Relaxed structures from a DFT study of interstitial Ta in InAl3As4 (P-43m)

They can include metastable forms and reference structures, such as a clean host or a free molecule. Learned potentials proposed many of the starting structures, and made any amorphous part.

A periodic cell (Al18As24In6Ta, charge +3, atomic moments summing to 1.3 μB), relaxed in r2SCAN with forces of up to 0.15 eV/Å left:
49
Lattice="-5.7807 -5.7807 5.7807 -5.7807 5.7807 5.7807 -5.7807 0 -11.5614" pbc="T T T"
As -7.307 -1.487 -9.999
As -7.315 1.542 -7.257
Al -8.845 -2.684 -5.827
In -5.771 0.087 -5.781
Al -8.731 2.933 -5.779
As -10.056 -4.279 -4.278
As -7.283 -1.461 -4.277
As -10.102 1.538 -4.259
As -13.083 -1.452 -4.247
Al -11.622 -2.877 -2.901
Al -8.683 0.08 -2.896
Al -2.879 0.067 -2.858
Al -11.606 2.905 -2.853
Al -5.726 -2.685 -2.725
As -9.94 -1.608 -1.628
As -7.251 -4.28 -1.5
As -7.319 1.541 -1.477
As -4.219 -1.401 -1.403
As -13.11 1.506 -1.372
As -10.136 4.244 -1.423
In -11.4 -0.228 -0.175
Al -8.662 -2.884 0.044
In -5.809 0.063 0.048
Al -8.701 2.914 0.045
As -10.074 -4.238 1.538
As -7.32 -1.464 1.508
As -13.076 -1.441 1.511
Ta -13.02 1.47 1.452
As -10.193 1.504 1.521
As -4.299 1.556 1.527
As -7.339 4.306 1.533
Al -5.836 -2.873 2.898
Al -11.567 -2.849 2.946
Al -8.727 -0.008 2.928
Al -2.907 0.064 2.886
Al -5.831 2.903 2.897
Al -14.565 -0.093 3.022
As -4.37 -1.396 4.219
As -7.284 -4.234 4.333
As -10.061 -1.506 4.31
As -7.356 1.541 4.267
As -4.323 4.269 4.28
Al -8.681 -2.863 5.824
In -11.52 -0.045 5.844
In -5.852 0.064 5.788
Al -8.675 2.895 5.834
In -5.821 5.732 5.767
As -10.078 1.537 7.331
Al -8.733 -0.007 8.718

A periodic cell (Al18As24In6Ta, charge +1, atomic moments summing to 1.2 μB), relaxed in r2SCAN with forces of up to 0.14 eV/Å left:
49
Lattice="-5.7807 -5.7807 5.7807 -5.7807 5.7807 5.7807 -5.7807 0 -11.5614" pbc="T T T"
As -7.286 -1.489 -10.03
As -7.295 1.517 -7.276
Al -8.797 -2.769 -5.878
In -5.79 0.022 -5.764
Al -8.705 2.892 -5.792
In -11.553 5.758 -5.781
As -10.062 -4.25 -4.283
As -7.294 -1.515 -4.267
As -10.086 1.516 -4.269
Al -11.595 -2.887 -2.906
Al -8.67 0.036 -2.902
Al -2.865 0.04 -2.877
Al -11.579 2.901 -2.869
Al -5.77 2.893 -2.861
Al -5.682 -2.769 -2.764
As -9.988 -1.571 -1.581
As -7.257 -4.251 -1.491
As -13.117 1.546 -1.462
As -7.303 1.521 -1.488
As -10.098 4.263 -1.457
As -4.231 -1.409 -1.424
In -11.471 -0.194 -0.112
Al -8.662 -2.89 0.023
In -5.814 0.041 0.042
Al -8.686 2.906 0.022
As -10.057 -4.267 1.521
As -13.105 -1.559 1.54
As -7.318 -1.479 1.516
Ta -13.019 1.452 1.455
As -10.11 1.547 1.533
As -4.288 1.54 1.514
As -7.302 4.291 1.519
Al -5.813 -2.875 2.886
Al -8.715 0.012 2.907
Al -2.891 0.041 2.875
Al -5.805 2.899 2.9
Al -14.5 -0.1 2.956
As -4.35 -1.409 4.226
As -7.268 -4.256 4.307
As -10.054 -1.509 4.288
As -7.333 1.532 4.278
As -4.291 4.27 4.275
Al -8.674 -2.877 5.795
In -11.545 -0.023 5.793
In -5.838 0.043 5.793
Al -8.672 2.904 5.818
As -7.306 -1.477 7.3
As -10.075 1.522 7.302
Al -8.702 0.008 8.699

A periodic cell (Al18As24In6Ta, charge -1), relaxed in r2SCAN with forces of up to 0.15 eV/Å left:
49
Lattice="-5.7807 -5.7807 5.7807 -5.7807 5.7807 5.7807 -5.7807 0 -11.5614" pbc="T T T"
Al -8.663 0.001 -8.676
As -7.297 1.512 -7.286
Al -8.727 -2.852 -5.83
In -11.569 0.006 -5.759
In -5.782 0.002 -5.779
Al -8.663 2.908 -5.779
In -11.54 5.767 -5.779
As -10.084 -4.279 -4.255
As -7.286 -1.488 -4.274
As -10.061 1.519 -4.277
As -13.065 4.271 -4.274
Al -11.581 -2.907 -2.907
Al -8.641 0.024 -2.924
Al -2.881 0.002 -2.902
Al -11.574 2.876 -2.88
Al -5.73 -2.851 -2.838
As -9.986 -1.562 -1.584
As -7.283 -4.275 -1.476
As -4.257 -1.477 -1.478
As -13.127 1.535 -1.536
As -7.285 1.524 -1.507
As -10.073 4.249 -1.48
In -11.428 -0.104 -0.148
Al -8.656 -2.91 0.006
In -5.805 0.007 0
Al -8.675 2.877 0.016
Ta -13.004 1.425 1.437
As -10.05 -4.271 1.51
As -13.085 -1.507 1.52
As -7.294 -1.504 1.512
As -4.281 1.498 1.504
As -7.28 4.263 1.512
As -10.033 1.534 1.551
Al -11.56 -2.872 2.876
Al -5.791 -2.901 2.877
Al -8.682 0 2.898
Al -5.785 2.877 2.901
Al -14.508 -0.04 2.953
As -7.275 -4.289 4.273
As -10.047 -1.522 4.276
As -4.305 -1.481 4.258
As -7.293 1.5 4.293
As -4.272 4.264 4.267
Al -8.669 -2.908 5.775
In -11.56 -0.023 5.768
Al -8.669 2.884 5.796
As -7.301 -1.51 7.281
As -10.069 1.496 7.278
Al -8.682 -0.003 8.671

A periodic cell (Al18As24In6Ta, charge -1, atomic moments summing to 0.9 μB), relaxed in r2SCAN with forces of up to 0.10 eV/Å left:
49
Lattice="-5.7807 -5.7807 5.7807 -5.7807 5.7807 5.7807 -5.7807 0 -11.5614" pbc="T T T"
As -7.283 1.509 -7.303
Al -8.734 -2.792 -5.828
In -5.789 0.034 -5.764
Al -8.673 2.873 -5.783
In -11.541 5.739 -5.777
As -10.05 -4.282 -4.282
As -7.301 -1.475 -4.259
As -10.085 1.513 -4.275
As -13.068 4.262 -4.264
Al -11.567 -2.913 -2.927
Al -2.85 0.017 -2.885
Al -8.662 0.05 -2.906
Al -11.59 2.863 -2.861
Al -5.774 2.875 -2.895
Al -5.724 -2.785 -2.837
As -9.978 -1.585 -1.588
As -7.25 -4.279 -1.519
As -4.237 -1.442 -1.466
As -13.137 1.522 -1.499
As -7.294 1.519 -1.487
As -10.104 4.236 -1.454
In -11.439 -0.146 -0.139
Al -8.632 -2.919 -0.009
In -5.798 0.014 0.019
Al -8.694 2.874 0.027
Ta -13.014 1.419 1.448
As -10.026 -4.272 1.504
As -13.094 -1.551 1.53
As -7.289 -1.511 1.505
As -10.068 1.526 1.549
As -4.276 1.525 1.494
As -7.292 4.267 1.511
Al -5.778 -2.884 2.878
Al -8.683 -0.014 2.89
Al -2.885 0.018 2.859
Al -5.787 2.895 2.891
Al -14.512 -0.109 2.957
As -4.307 -1.442 4.238
As -7.246 -4.276 4.288
As -10.044 -1.525 4.266
As -7.305 1.512 4.271
As -4.272 4.253 4.267
Al -8.661 -2.888 5.769
In -11.551 -0.041 5.773
In -5.813 0.015 5.784
Al -8.667 2.898 5.791
As -7.294 -1.508 7.281
As -10.064 1.498 7.275
Al -8.689 -0.017 8.668

A periodic cell (Al18As24In6Ta, charge +5), relaxed in r2SCAN with forces of up to 0.29 eV/Å left:
49
Lattice="-5.7807 -5.7807 5.7807 -5.7807 5.7807 5.7807 -5.7807 0 -11.5614" pbc="T T T"
As -7.309 -1.505 -10.026
As -7.373 1.473 -7.27
Al -8.692 -2.886 -5.998
In -5.633 0.163 -5.941
Al -8.719 2.899 -5.79
As -10.093 -4.309 -4.303
As -7.257 -1.482 -4.306
As -10.103 1.521 -4.32
Al -11.796 -2.885 -2.908
Ta -8.672 -2.886 -2.893
Al -2.864 -0.005 -2.868
Al -8.677 0.217 -2.887
Al -11.57 2.9 -2.931
Al -5.78 2.899 -2.852
As -13.049 1.481 -1.572
As -7.255 -4.308 -1.473
As -10.088 -1.489 -1.475
As -4.232 -1.473 -1.455
As -7.245 1.52 -1.46
As -10.083 4.203 -1.476
In -5.753 0.001 0.021
Al -8.626 2.9 0.012
Al -8.656 -2.883 0.219
In -11.706 0.162 0.151
As -13.043 -1.573 1.475
As -7.239 -1.469 1.54
As -9.974 1.476 1.493
As -4.288 1.519 1.499
As -7.305 4.276 1.528
As -10.082 -4.302 1.572
Al -2.939 -0.001 2.845
Al -5.784 -2.911 2.889
Al -14.453 -0.204 2.891
Al -8.626 -0.002 2.934
Al -11.336 2.895 2.909
Al -5.785 2.866 2.889
As -10.032 -1.513 4.242
As -4.324 -1.473 4.237
As -7.302 -4.239 4.267
As -7.278 1.518 4.282
In -5.967 5.602 5.595
Al -8.699 -2.912 5.782
In -5.808 0.001 5.753
Al -8.646 2.87 5.782
In -11.368 -0.179 5.96
As -7.33 -1.47 7.233
As -10.043 1.543 7.297
Al -8.7 -0.006 8.647
As -10.037 -1.512 10.028

A periodic cell (Al18As24In6Ta, atomic moments summing to 0.6 μB), relaxed in r2SCAN with forces of up to 0.14 eV/Å left:
49
Lattice="-5.7807 -5.7807 5.7807 -5.7807 5.7807 5.7807 -5.7807 0 -11.5614" pbc="T T T"
As -7.298 1.527 -7.284
Al -8.738 -2.766 -5.818
In -5.788 0.038 -5.767
Al -8.696 2.902 -5.781
In -11.549 5.757 -5.764
As -10.067 -4.262 -4.267
As -7.305 -1.442 -4.254
As -10.097 1.534 -4.263
Al -11.585 -2.882 -2.913
Al -2.875 0.032 -2.879
Al -8.677 0.06 -2.894
Al -11.602 2.9 -2.858
Al -5.733 -2.764 -2.833
As -9.993 -1.556 -1.573
As -7.268 -4.262 -1.499
As -4.254 -1.439 -1.455
As -13.128 1.536 -1.476
As -7.305 1.538 -1.478
As -10.102 4.265 -1.457
In -11.467 -0.165 -0.107
Al -8.644 -2.887 0.01
In -5.812 0.031 0.023
Al -8.695 2.907 0.036
As -10.046 -4.254 1.516
As -13.104 -1.538 1.54
As -7.296 -1.492 1.52
As -1.524 -1.498 1.525
Ta -13.024 1.455 1.458
As -10.086 1.537 1.542
As -4.292 1.527 1.514
As -7.299 4.285 1.524
Al -11.557 -2.879 2.907
Al -5.798 -2.888 2.894
Al -8.702 0.006 2.895
Al -2.896 0.031 2.886
Al -5.803 2.893 2.905
Al -14.507 -0.093 2.952
As -7.269 -4.27 4.305
As -10.053 -1.51 4.284
As -4.326 -1.441 4.256
As -7.323 1.52 4.285
As -4.288 4.271 4.275
Al -8.676 -2.888 5.789
In -11.562 -0.022 5.782
In -5.821 0.032 5.8
Al -8.683 2.896 5.807
As -7.308 -1.49 7.292
As -10.077 1.509 7.295
Al -8.691 0.004 8.692

A periodic cell (Al18As24In6Ta, charge +2, atomic moments summing to 1.8 μB), relaxed in r2SCAN with forces of up to 0.14 eV/Å left:
49
Lattice="-5.7807 -5.7807 5.7807 -5.7807 5.7807 5.7807 -5.7807 0 -11.5614" pbc="T T T"
As -7.305 -1.477 -10.007
As -7.316 1.541 -7.248
Al -8.825 -2.746 -5.858
In -5.794 0.056 -5.762
Al -8.72 2.939 -5.769
As -10.08 -4.275 -4.266
As -13.088 -1.465 -4.251
As -7.3 -1.485 -4.263
As -10.089 1.539 -4.257
Al -11.616 -2.881 -2.891
Al -8.681 0.063 -2.893
Al -2.886 0.059 -2.866
Al -11.603 2.902 -2.862
Al -5.693 -2.747 -2.749
As -9.971 -1.583 -1.6
As -7.272 -4.273 -1.481
As -7.311 1.542 -1.49
As -4.236 -1.404 -1.412
As -13.124 1.525 -1.433
As -10.138 4.238 -1.418
In -11.415 -0.151 -0.161
Al -8.673 -2.883 0.038
In -5.815 0.061 0.043
Al -8.688 2.907 0.04
As -10.081 -4.241 1.534
As -7.321 -1.467 1.512
As -13.092 -1.435 1.528
Ta -13.037 1.473 1.472
As -10.127 1.523 1.538
As -4.3 1.551 1.527
As -7.324 4.306 1.531
Al -5.828 -2.869 2.893
Al -11.569 -2.842 2.932
Al -8.713 0.004 2.931
Al -2.91 0.059 2.896
Al -5.823 2.904 2.905
Al -14.583 -0.075 3.032
As -4.368 -1.403 4.235
As -7.285 -4.242 4.317
As -10.057 -1.502 4.307
As -7.343 1.542 4.286
As -4.315 4.277 4.28
Al -8.681 -2.871 5.814
In -11.534 -0.027 5.822
In -5.843 0.061 5.802
Al -8.679 2.909 5.831
In -5.809 5.751 5.771
As -10.081 1.534 7.318
Al -8.727 0.001 8.705

A periodic cell (Al18As24In6Ta, charge +4, atomic moments summing to 0.5 μB), relaxed in r2SCAN with forces of up to 0.17 eV/Å left:
49
Lattice="-5.7807 -5.7807 5.7807 -5.7807 5.7807 5.7807 -5.7807 0 -11.5614" pbc="T T T"
As -7.303 -1.509 -10.031
As -7.352 1.486 -7.282
Al -8.694 -2.862 -5.948
In -5.642 0.144 -5.933
Al -8.712 2.889 -5.788
As -10.107 -4.333 -4.313
As -7.218 -1.468 -4.329
As -10.096 1.511 -4.31
Al -11.745 -2.873 -2.91
Ta -8.671 -2.885 -2.888
Al -2.869 -0.008 -2.876
Al -8.671 0.167 -2.893
Al -11.574 2.887 -2.923
Al -5.777 2.89 -2.858
As -7.244 -4.337 -1.464
As -4.238 -1.48 -1.463
As -13.068 1.494 -1.55
As -7.254 1.513 -1.471
As -10.082 4.199 -1.481
As -10.112 -1.477 -1.448
In -5.754 0.002 0.015
Al -8.633 2.891 0.012
In -11.702 0.144 0.137
Al -8.659 -2.867 0.181
As -13.048 -1.573 1.481
As -7.242 -1.471 1.534
As -9.996 1.483 1.501
As -4.282 1.516 1.501
As -7.299 4.275 1.518
As -10.07 -4.296 1.555
Al -5.782 -2.905 2.892
Al -14.454 -0.193 2.896
Al -8.637 -0.004 2.923
Al -2.926 -0.002 2.854
Al -11.384 2.916 2.897
Al -5.786 2.868 2.887
As -10.036 -1.516 4.247
As -4.319 -1.47 4.245
As -7.304 -4.244 4.263
As -7.287 1.518 4.278
In -5.94 5.634 5.623
Al -8.692 -2.909 5.782
In -5.81 0.005 5.756
Al -8.652 2.873 5.784
In -11.394 -0.14 5.927
As -7.325 -1.472 7.242
As -10.04 1.538 7.304
Al -8.696 -0.007 8.66
As -10.043 -1.518 10.035

A periodic cell (Al18As24In6Ta, charge +5), relaxed in r2SCAN:
49
Lattice="-5.7807 -5.7807 5.7807 -5.7807 5.7807 5.7807 -5.7807 0 -11.5614" pbc="T T T"
As -7.355 1.543 -7.316
Al -8.731 -2.898 -5.797
In -11.571 -0.001 -5.766
In -6.092 -0.015 -5.768
Ta -2.896 0.008 -5.769
Al -8.725 2.889 -5.779
In -11.572 5.747 -5.768
As -10.113 -4.257 -4.29
As -13.062 -1.492 -4.262
As -10.069 1.525 -4.254
As -7.379 -1.567 -4.202
Al -5.677 -2.789 -2.967
Al -11.719 2.783 -2.999
Al -11.592 -2.891 -2.893
Al -14.42 -0.018 -2.871
Al -8.734 0.013 -2.873
Al -5.909 2.993 -2.778
Al -2.884 -0.005 -2.661
As -7.314 -4.313 -1.462
As -15.832 -1.471 -1.491
As -10.106 -1.497 -1.518
As -7.275 1.443 -1.506
As -13.094 1.518 -1.465
As -10.046 4.299 -1.453
As -4.304 -1.53 -1.427
Al -8.682 -2.679 0.02
In -11.588 0.01 -0.028
Al -8.682 2.695 0.018
In -5.775 0.012 0.058
As -10.047 -4.321 1.496
As -13.062 -1.526 1.462
As -1.532 -1.467 1.523
As -10.095 1.445 1.54
As -4.269 1.514 1.502
As -7.322 4.303 1.491
As -7.258 -1.49 1.554
Al -14.481 -0.003 2.694
Al -5.778 -2.891 2.929
Al -8.631 0.019 2.907
Al -2.941 -0.016 2.909
Al -5.649 2.784 3.027
As -9.982 -1.567 4.234
As -7.256 -4.257 4.325
As -4.302 -1.494 4.294
As -7.294 1.526 4.291
Al -8.636 -2.899 5.833
In -11.27 -0.016 5.802
Al -8.64 2.887 5.816
As -10.011 1.541 7.356

A periodic cell (Al18As24In6Ta, charge +4, atomic moments summing to 0.6 μB), relaxed in r2SCAN:
49
Lattice="-5.7807 -5.7807 5.7807 -5.7807 5.7807 5.7807 -5.7807 0 -11.5614" pbc="T T T"
As -7.3 1.48 -7.26
Al -8.681 -3.097 -5.798
Ta -8.687 -0.029 -5.791
In -5.523 -0.041 -5.81
Al -8.681 3.03 -5.781
As -10.095 -4.358 -4.277
As -7.312 -1.538 -4.321
As -10.083 1.43 -4.265
Al -11.491 -2.851 -2.981
Al -2.886 -0.059 -2.89
Al -11.693 2.927 -2.855
Al -5.8 2.852 -2.878
Al -8.701 -0.025 -2.728
As -10.015 4.174 -1.578
As -7.312 -4.292 -1.507
As -10.085 -1.574 -1.466
As -4.287 -1.519 -1.505
As -13.071 1.407 -1.542
As -7.272 1.471 -1.484
Al -8.656 -2.926 0.02
In -5.792 -0.058 0.004
In -11.57 -0.037 0.014
Al -8.657 2.844 0.013
As -10.032 -4.285 1.546
As -13.057 -1.522 1.529
As -7.318 -1.504 1.509
As -10.077 1.481 1.474
As -4.332 1.493 1.488
As -7.304 4.25 1.493
Al -2.942 -0.039 2.731
Al -5.936 -3.012 2.813
Al -14.434 -0.018 2.884
Al -8.735 -0.041 2.883
Al -5.829 2.855 2.868
Al -11.473 2.771 2.985
As -7.365 1.504 4.237
As -7.336 -4.318 4.298
As -10.093 -1.533 4.267
As -4.303 -1.529 4.259
As -4.334 4.233 4.252
Al -8.742 -2.936 5.749
In -5.814 5.744 5.739
In -6.061 -0.068 5.757
In -11.584 -0.039 5.773
Al -8.735 2.853 5.779
As -7.312 4.241 7.235
As -7.382 -1.596 7.326
As -10.095 1.485 7.295
Al -8.749 -0.035 8.667

A periodic cell (Al18As24In6Ta, charge +4, atomic moments summing to 0.7 μB), relaxed in r2SCAN with forces of up to 0.12 eV/Å left:
49
Lattice="-5.7807 -5.7807 5.7807 -5.7807 5.7807 5.7807 -5.7807 0 -11.5614" pbc="T T T"
Al -8.496 0.162 -8.48
As -10.014 -1.471 -7.317
As -7.18 1.647 -7.176
Al -8.601 -2.905 -5.757
In -11.576 0.011 -5.752
In -5.73 0.033 -5.738
Al -8.688 2.963 -5.749
As -10.058 -4.231 -4.277
As -13.064 -1.494 -4.254
As -7.262 -1.456 -4.269
As -10.087 1.547 -4.308
Al -5.809 -2.907 -2.888
Al -11.5 -2.821 -2.882
Al -8.71 0.019 -2.938
Al -2.878 0.018 -2.894
Al -11.57 2.88 -2.859
Al -14.404 0.024 -2.844
As -7.421 1.71 -1.665
As -7.293 -4.267 -1.522
As -10.01 -1.45 -1.471
As -13.051 1.522 -1.494
As -10.096 4.34 -1.537
As -4.303 -1.478 -1.407
In -5.988 0.273 -0.245
Al -8.634 -2.896 -0.029
In -17.294 0.026 0.003
In -11.535 0.041 0.002
Al -8.737 2.983 0.003
Ta -4.357 -1.387 1.439
As -10.006 -4.222 1.532
As -7.138 -1.468 1.482
As -1.572 -1.47 1.508
As -13.064 -1.426 1.486
As -4.269 1.43 1.506
As -10.036 1.543 1.512
As -7.278 4.296 1.502
Al -11.525 -2.787 2.826
Al -14.463 0.032 2.874
Al -8.675 0.021 2.881
Al -5.772 2.931 2.881
Al -5.811 -3.05 3.035
As -7.207 1.463 4.2
As -10.029 -1.486 4.286
As -7.344 -4.313 4.353
In -11.604 0.011 5.724
Al -8.57 2.74 5.681
Al -8.656 -2.852 5.8
As -10.05 1.52 7.273
As -10.055 -1.487 10.039

A periodic cell (Al18As24In6Ta, charge +5), relaxed in r2SCAN:
49
Lattice="-5.7807 -5.7807 5.7807 -5.7807 5.7807 5.7807 -5.7807 0 -11.5614" pbc="T T T"
As -7.338 1.474 -7.258
Al -8.621 3.023 -5.908
In -5.764 0.041 -5.764
Al -8.792 -2.76 -5.657
As -10.079 -4.308 -4.302
As -7.249 -1.495 -4.286
As -13.076 -1.447 -4.255
As -10.126 1.497 -4.265
Al -11.6 -3.055 -2.892
Ta -11.599 0.034 -2.894
Al -8.49 0.033 -2.88
Al -2.929 0.016 -2.892
Al -5.798 2.9 -2.863
Al -11.599 3.128 -2.893
Al -5.782 -2.856 -2.837
As -7.329 -4.222 -1.517
As -4.286 -1.471 -1.498
As -10.129 -1.446 -1.524
As -13.075 1.489 -1.517
As -7.285 1.545 -1.456
As -10.063 4.313 -1.472
In -5.763 0.013 0
In -0.091 0.043 -0.021
Al -8.694 2.913 0.008
Al -8.569 -2.963 0.142
In -11.603 0.007 0.295
As -10.097 -4.236 1.524
As -1.574 -1.464 1.471
As -7.294 -1.431 1.512
As -10.051 1.569 1.548
As -4.305 1.561 1.518
As -7.35 4.312 1.493
As -13.174 -1.541 1.577
Al -2.924 0.045 2.847
Al -5.858 2.924 2.834
Al -5.842 -2.879 2.862
Al -14.494 0.044 2.936
Al -8.709 0.007 2.89
As -4.245 -1.543 4.202
As -7.367 1.569 4.234
As -7.323 -4.237 4.254
As -10.122 -1.435 4.266
As -4.389 4.28 4.285
In -5.817 0.004 5.485
Al -8.844 -2.963 5.638
In -11.646 0.014 5.778
Al -8.724 2.916 5.772
As -10.132 1.55 7.239
Al -8.931 0.031 8.659

A periodic cell (Al18As24In6Ta, charge +4, atomic moments summing to 0.6 μB), relaxed in r2SCAN:
49
Lattice="-5.7807 -5.7807 5.7807 -5.7807 5.7807 5.7807 -5.7807 0 -11.5614" pbc="T T T"
Al -8.64 -0.005 -8.699
As -7.293 1.525 -7.301
Al -8.721 -2.892 -5.831
In -5.803 0.001 -5.843
Al -8.716 2.875 -5.834
As -7.294 -1.527 -4.355
As -10.062 -4.264 -4.308
As -4.304 1.436 -4.271
As -10.104 1.513 -4.328
Al -8.671 0.027 -3.084
Al -11.669 -2.958 -3.024
Al -2.847 -0.001 -2.916
Al -11.582 2.893 -2.939
Al -5.898 -2.812 -2.84
As -4.218 -1.565 -1.582
As -13.123 1.537 -1.579
As -7.28 1.478 -1.567
As -10.092 4.282 -1.558
As -7.281 -4.33 -1.54
As -10.066 -1.516 -1.5
Al -8.704 -3.072 -0.026
In -11.85 -0.015 -0.017
Ta -8.68 0.006 -0.041
In -5.53 -0.004 -0.035
Al -8.671 3.052 -0.039
As -10.073 1.492 1.444
As -13.141 -1.575 1.538
As -7.297 -1.488 1.467
As -1.501 -1.489 1.473
As -4.231 1.54 1.511
As -7.258 4.274 1.495
Al -11.452 -2.807 2.802
Al -5.667 -2.974 2.926
Al -14.502 0.009 2.863
Al -5.766 2.894 2.877
Al -8.654 0.01 3.022
As -7.28 -4.259 4.233
As -4.275 -1.474 4.233
As -10.054 -1.509 4.292
As -7.259 1.532 4.263
In -5.79 -0.023 5.74
Al -8.634 -2.893 5.754
In -11.554 -0.004 5.78
Al -8.638 2.883 5.779
As -7.303 -1.473 7.246
As -10.041 1.498 7.228
Al -8.705 -0.017 8.635
As -10.064 -1.495 10.029
In -11.565 -0.003 11.526

A periodic cell (Al18As24In6Ta, charge +4, atomic moments summing to 0.7 μB), relaxed in r2SCAN with forces of up to 0.11 eV/Å left:
49
Lattice="-5.7807 -5.7807 5.7807 -5.7807 5.7807 5.7807 -5.7807 0 -11.5614" pbc="T T T"
As -7.255 -1.47 -9.978
Al -8.668 0.001 -8.605
As -10.067 -1.461 -7.221
As -7.299 1.521 -7.23
As -10.082 4.292 -7.241
Al -8.664 -2.846 -5.763
In -11.591 0.011 -5.742
In -5.843 -0.002 -5.732
Al -8.748 2.848 -5.743
As -10.172 -4.162 -4.336
As -7.298 -1.517 -4.206
As -10.086 1.49 -4.233
Al -5.755 2.711 -2.968
Al -8.733 -0.008 -2.883
Al -11.569 2.85 -2.874
Al -11.635 -2.852 -2.847
Al -5.807 -2.882 -2.823
Al -14.418 -0.013 -2.793
Al -2.911 -0.008 -2.84
As -10.071 -1.526 -1.474
As -4.286 -1.521 -1.457
As -10.006 4.282 -1.459
As -7.31 -4.385 -1.447
As -13.044 1.518 -1.418
As -7.302 1.488 -1.441
Ta -7.249 4.36 -1.351
Al -8.698 -2.882 0.034
In -11.559 -0.021 0.024
In -0.055 0.001 0.003
In -5.741 -0.019 0.099
Al -8.794 2.695 0.148
As -7.257 4.284 1.449
As -10.015 -4.34 1.481
As -7.32 -1.51 1.539
As -13.114 -1.499 1.596
As -10.151 1.431 1.64
As -4.277 1.483 1.571
Al -14.64 0.134 2.752
Al -5.756 2.84 2.941
Al -5.827 -2.82 2.999
Al -8.679 -0.015 2.95
As -7.342 -4.255 4.298
As -10.204 -1.513 4.342
As -7.318 1.512 4.316
Al -8.614 2.951 5.826
Al -8.714 -2.927 5.858
In -11.334 0.242 6.05
As -7.336 -1.476 7.298
As -9.928 1.677 7.497

A periodic cell (Al36As48In12Ta, charge +3, atomic moments summing to 1.3 μB), relaxed in r2SCAN:
97
Lattice="5.7807 11.5614 5.7807 5.7807 5.7807 -11.5614 -5.7807 11.5614 -5.7807" pbc="T T T"
Al 2.748 17.259 -14.308
As 4.262 18.852 -13.078
As 4.259 24.629 -13.077
As 1.433 15.755 -12.996
In 5.76 11.611 -11.568
Al 2.896 14.426 -11.518
In -0.017 17.349 -11.516
Al 2.853 20.274 -11.542
In 5.76 23.172 -11.531
As 4.294 10.044 -10.095
As 4.271 15.841 -10.051
As 4.283 21.618 -10.06
As 1.481 13.053 -10.034
As 7.281 13.066 -10.048
As -1.521 15.816 -10.043
As 1.506 18.859 -10.049
As 7.278 18.852 -10.042
Al 2.946 11.579 -8.723
Al 5.776 14.454 -8.656
Al 8.66 17.323 -8.669
Al 2.903 17.361 -8.671
Al 5.774 20.234 -8.66
Al 2.875 23.105 -8.675
Al 8.666 23.106 -8.671
Al 5.741 25.982 -8.69
Al 5.768 8.703 -8.636
Al 8.63 11.566 -8.635
Al 0.007 14.47 -8.645
As 1.656 9.895 -7.443
As 4.287 7.25 -7.304
As 7.26 10.072 -7.267
As 4.245 13.079 -7.276
As 7.278 15.829 -7.286
As 1.504 15.855 -7.295
As 4.263 18.863 -7.28
As 10.036 18.853 -7.293
As 1.496 21.619 -7.279
As 7.276 21.625 -7.283
As 4.252 24.617 -7.297
As -1.502 13.053 -7.176
In 0.221 11.332 -6.008
Al 2.951 8.616 -5.754
In 5.76 11.598 -5.759
Al 8.655 14.447 -5.783
Al 2.858 14.477 -5.79
Al -3.051 14.61 -5.837
In 5.755 17.321 -5.803
In 0.029 17.381 -5.814
Al 2.881 20.245 -5.775
Al 8.646 20.224 -5.789
In 5.767 23.128 -5.791
Ta -1.429 12.996 -4.354
As 1.488 7.302 -4.283
As 4.261 10.072 -4.274
As -1.488 10.156 -4.296
As 1.389 13.048 -4.288
As -4.269 13.064 -4.269
As 7.288 13.072 -4.265
As -1.504 15.836 -4.279
As 4.257 15.822 -4.275
As 10.051 15.836 -4.282
As 7.28 18.811 -4.299
As 1.504 18.854 -4.266
As 4.27 21.639 -4.267
Al 5.747 20.174 -2.959
Al 2.902 5.807 -2.917
Al 0.015 8.689 -2.871
Al 5.779 8.69 -2.883
Al 2.863 11.537 -2.865
Al 5.774 14.446 -2.89
Al 8.652 17.317 -2.896
Al 2.914 17.367 -2.905
Al -0.025 20.222 -2.906
Al 2.861 23.099 -2.869
Al 0.06 14.609 -2.73
As 1.431 4.336 -1.59
As -1.53 7.314 -1.53
As 4.262 7.295 -1.512
As 1.505 10.042 -1.483
As 4.254 13.065 -1.523
As 7.273 15.829 -1.499
As 4.274 18.869 -1.493
As 1.477 21.606 -1.512
As 1.578 15.909 -1.425
Al 2.901 8.661 0.023
In 0.028 11.537 0.029
In 5.776 11.564 -0.005
Al 2.913 14.419 0.031
Al 8.662 14.439 -0.007
In 5.778 17.339 -0.007
Al 2.864 20.252 -0.019
As 4.274 10.063 1.5
As 7.297 13.061 1.515
As 4.275 15.841 1.499
As 1.53 18.87 1.519
Al 5.747 14.417 2.856
In 5.744 11.539 5.745
